At the ωB97M-V/SMD//B3LYP-D4 level, the aqueous cleavage of the Sb-O bond of Sb(OH)2-OSb(OH)2 (a cluster model of the native oxide of a III-V compound of Sb) by HCl (3 further explicit waters, etchant at 1 mol/L, its parts already together, associative path) (remark: this method missed its lab check) shows a gas-phase electronic energy component of the Gibbs free energy of activation at 25 °C of 7.3 kJ/mol, a continuum solvation contribution to ΔG‡ at 25 °C of 24.8 kJ/mol, a zero-point correction to the Gibbs free energy barrier at 25 °C of -8.8 kJ/mol, a thermal enthalpy term in the activation free energy at 25 °C of -4.5 kJ/mol and an entropy term (-TΔS) of the free energy barrier at 25 °C of 8.9 kJ/mol. According to ωB97M-V/SMD//B3LYP-D4, the aqueous cleavage of the Si-N bond of SiF-NH at a corner of the cage Si4(NH)6, whose other corners bear H (a cluster model of silicon nitride) by HF with H3O⁺ (3 further explicit waters, etchant at 1 mol/L, its parts already together, associative path) (remark: this method missed its lab check; ωB97M-V's Si-N barriers are far below those from measured etch rates) has a gas-phase electronic energy component of the Gibbs free energy of activation at 25 °C of 7.0 kJ/mol, a continuum solvation contribution to ΔG‡ at 25 °C of 2.0 kJ/mol, a zero-point correction to the Gibbs free energy barrier at 25 °C of 0.5 kJ/mol, a thermal enthalpy term in the activation free energy at 25 °C of -3.1 kJ/mol and an entropy term (-TΔS) of the free energy barrier at 25 °C of 5.4 kJ/mol.